wurtzite gallium(III) nitride, Hg-for-Ga substitution, charge +1, spin 1, about Cs symmetry, nucleus: Ga with 4 N at 1.93 to 1.94 Å, 1.94 Å from the atom with the most spin, mean of 2 alike
functional: r2SCAN on HSE06 geometries
remark: the isotropic part lacks core polarization; in a test radical the isotropic part was over 25% off the all-electron value
⁶⁹Ga isotropic hyperfine coupling: -41.6 MHz
anisotropic part (A∥ − a_iso)/2 of the ⁶⁹Ga hyperfine interaction: 0.82 MHz